We ran revM11 on MgCd2S3 (space group P-3m1) and found that its calculated electronic band gap is 6.6 eV.
When LaHBrI (space group R3m, No. 160) (at 2 GPa) is calculated with vdW-DF-cx (remark: without LO-TO splitting), the top zone-centre optical mode is 1052 1/cm.
When Ti2PdCoZn2In2 (space group P-4m2) is calculated with DFT-HSE06, the mean atomic volume is 16 Å³ per atom.
When Mg3Pb2HgS6 (space group P3m1) is calculated with optB86b-vdW (remark: doubtful), the m_h* (harmonic average over directions) is 0.998 m0.
When Nb11Fe (space group Immm, No. 71) is calculated with DFT-PBEsol, the Debye temperature from elastic constants is 265.9 K.
When K2PtSeS (space group C2/c) is calculated with DFT-HSE06 (remark: doubtful: it includes the strain energy of another functional's geometry), the enthalpy of mixing ΔH_mix from the Immm end members K2PtSe2 and K2PtS2 is 7.495 meV atom⁻¹.
We ran DFT-r2SCAN on cubic perovskite caesium magnesium chloride and found that its static k value is 8.
When VPtAl (space group F-43m, No. 216) is calculated with PET-OMat-S (machine-learned potential), the mean atomic volume is 17 Å³ per atom.
We ran DFT (LDA) on Zr2AlN (space group R3m, No. 160) (fixed Zr2GaN cell) and found that its DOS within ~0.2 eV of E_F is 0.415 states/eV per atom and its average Fermi velocity is 4.336 10⁵ m/s.
When Na2Li2ZrO4 (space group C2/m, No. 12) is calculated with r²SCAN+D3(BJ)-ATM (remark: doubtful: it includes the strain energy of another functional's geometry), the heat of formation is -2.5 eV per atom.
When Ga2TeS2 (space group I41md) is calculated with DFT-r2SCAN, the highest zone-center phonon frequency of the computed cell is 384.4 1/cm.
We ran DFT-HSE06 on Ba4Ge3O10 (space group I4/mmm, No. 139) (uniaxially strained by -1.5% along [110]) and found that its lowest optical-branch frequency at the BZ center (negative for an imaginary mode) is 65.84 1/cm.
When SrBeSbH (space group P3m1, No. 156) (uniaxially strained by -3% along [0001]) is calculated with PET-MAD-S 1.6 (machine-learned potential), the lowest optical-branch frequency at the BZ center (negative for an imaginary mode) is 127.7 1/cm.
We ran DFT-r2SCAN on MgV2S6 (space group C2/m, No. 12) (-3% (001) biaxial strain) (remark: doubtful) and found that its average high-frequency dielectric constant is 9.538 and its static refractive index n(0) averaged over directions is 3.088.
When KAgBr2 (space group P4/nmm, No. 129) is calculated with DFT-PBEsol (remark: doubtful), the m_h* (harmonic average over directions) is 0.963 m0.
When Mg7S2Se3Te2 (space group R3m) (+2% biaxial strain in the (0001) plane, other dimensions held) is calculated with DD-r²SCANH, the calculated minimum direct band gap is 2.999 eV.
We ran DFT-PBEsol on KSnGaF6 (space group P312, No. 149) (remark: without LO-TO splitting) and found that its top zone-centre optical mode is 491 1/cm.
When TaFeRu2 (space group P4/mmm, No. 123) is calculated with PBEsol+DMFT, the long-time d-shell moment in the paramagnet (maximum over sites) is 1.331 Bohr magnetons, the max. d-shell μ_inst is 2.129 Bohr magnetons and the mass enhancement factor is 2.245.
We ran DFT-PBEsol on Ga2BP3 (space group P3m1, No. 156) and found that its compression modulus is 101 GPa.
When nickel(IV) oxide (NiO2) (space group P63mc, No. 186) (-0.75% (0001) biaxial strain) is calculated with vdW-DF-cx (remark: doubtful: it relaxed to a cell whose proportions differ from the given one's by over 8%), the strain energy is 1.292 meV atom⁻¹ and the average in-plane stress (tensile positive) is -3.030 GPa.
We ran DFT-r2SCAN on Ag3ZrF7 (space group Cm, No. 8) (fixed Ag3TiF7 cell) and found that its lowest optical-branch frequency at the BZ center (negative for an imaginary mode) is 35.66 1/cm, its average high-frequency dielectric constant is 3.104 and its static refractive index n(0) averaged over directions is 1.762.
When MgPb2SnSe4 (space group C2/m) (at 2 GPa) is calculated with DFT-r2SCAN, the lowest optical-branch frequency at the BZ center (negative for an imaginary mode) is 49.34 1/cm.
We ran DFT-r2SCAN on Ta3Cu2 (space group I4/mmm, No. 139) and found that its mean atomic volume is 16 Å³ per atom.
We ran DFT-PBEsol on LiBaAs (space group P63/mmc, No. 194) (remark: without LO-TO splitting) and found that its top zone-centre optical mode is 343 1/cm.
When ordered Sc0.5In0.5N (space group I41/amd, No. 141) is calculated with DFT-PBEsol, the m_h* (harmonic average over directions) is 0.563 m0, the Voigt–Reuss–Hill shear modulus is 114.3 GPa, the polycrystalline Young's modulus (Hill) is 286.6 GPa, the stiffness matrix element C11 is 310.2 GPa and the stiffness matrix element C12 is 124.2 GPa.
When tetrafluorogermane (GeF4) (space group I-43m, No. 217) is calculated with HSE06+D3, the lowest optical-branch frequency at the BZ center (negative for an imaginary mode) is 120.1 1/cm.
When FrNiH (space group Cmcm, No. 63) is calculated with PET-MAD-S 1.6 (machine-learned potential), the mean atomic volume is 25 Å³ per atom.
We ran DFT-PBEsol on Al5As3Bi2 (space group R3m, No. 160) (fixed Al5As3Sb2 cell) and found that its lowest optical-branch frequency at the BZ center (negative for an imaginary mode) is 25.97 1/cm.
We ran DFT-HSE06 on Cd3S2Se (space group Cmc21, No. 36) and found that its calculated minimum direct band gap is 1.951 eV.
We ran vdW-DF2 on Rh3NiGa2 (space group P-3m1, No. 164) and found that its calculated electronic band gap is 0.0 eV.
When In2NAs (space group P3m1, No. 156) is calculated with r²SCAN+SOC, the mean atomic volume is 21 Å³ per atom.
When ordered In0.5Ga0.5N (space group P2/m, No. 10) is calculated with OFR2, the mean atomic volume is 11 Å³ per atom.